Calculated properties

Hf3Ti2NbN6 in Amm2, +3.38% shear strain between [001] and [010] by PET-OMat-S (machine-learned potential) → energy relative to the unstrained cell 5.839 meV/atom, shear stress 5.188 GPa
1T-TiSe2, at 0.5 GPa by PBE+D3(BJ) → resistivity times mean free path, ρλ (in the basal plane) 24.23 10⁻¹⁶ Ω m², resistivity times mean free path, ρλ (along c) 50.08 10⁻¹⁶ Ω m²
InTeI in P2_1/c by r2SCAN+D3(BJ) → hole mass (harmonic mean over directions) 0.559 m_e
ordered Hf0.25Zr0.75S2 in P4/mmm, at 5 GPa by DFT (PBEsol) → volume 18.9 Å³ per atom